ordered Cs0.25K0.75HO [P1]
functional: HSE
calculated energy band gap: 5.39 eV

Hf3ZrN [Pm-3m]
functional: vdW-DF3-opt1
lowest zone-center optical phonon frequency (negative if imaginary): 119.5 cm^-1

orthorhombic MgSiO3 perovskite
functional: DD-r2SCANH
calculated energy band gap: 9.97 eV
experiment: MgSiO3 (enstatite, Pbca): band gap = 8.8 eV (300 K, normal-incidence specular reflectance)

α-AgGaO2, -3% uniaxial strain along [0001]
functional: r²SCAN
calculated energy band gap: 1.25 eV
experiment: unstrained AgGaO2 (α, delafossite, R-3m): band gap = 2.38 eV

Cu3O [P-31m]
functional: HISS
remark: doubtful
calculated lowest direct band-gap energy E_dir: 1.328 eV

YAuNiGe2 [I-4m2]
functional: r²SCAN
ρλ figure of merit for c-axis transport: 9.520 10⁻¹⁶ Ω m²

ScNbO4 [I41/a]
functional: MACE-MPA-0 (machine-learned potential)
formation energy from the elements: -3.13 eV atom⁻¹

Zr2SnN [R-3m]
functional: PET-MAD-S 1.6 (machine-learned potential)
V/N: 17.4 Å^3/atom

PdNiSi2 [Pmn21]
functional: MACE-MPA-0 (machine-learned potential)
lowest zone-center optical phonon frequency (negative if imaginary): 99.15 cm^-1

NaScAs2O7 [C2]
functional: WC
calculated energy band gap: 3.27 eV

Mg2AlNbO6 [Fm-3m]
functional: r²SCAN
lowest zone-center optical phonon frequency (negative if imaginary): -322.3 cm^-1

AgBa2TlI6 [R3]
functional: GGA-PBEsol
bulk modulus B0: 18 GPa